Simulation summary

Formula  Case  Theory  Remark  ¹⁷O quadrupolar coupling constant C_Q [MHz]
InGaZnO₄ in a low-density amorphous state at 4.75 g/cm³  O atom (bonded to 1 In and 2 Ga; 3.15 Å from the defect) at an O vacancy holding two H (charge +2; as one H on metal and a hydroxyl; the missing O was bonded to 1 In, 1 Ga and 1 Zn; nearest metals Ga at 1.8 Å, In at 2.1 Å, Zn at 2.6 Å, Ga at 3.1 Å and Zn at 3.8 Å)  LAK on r2SCAN geometries  such values missed their lab check; a learned potential made the glass  3.32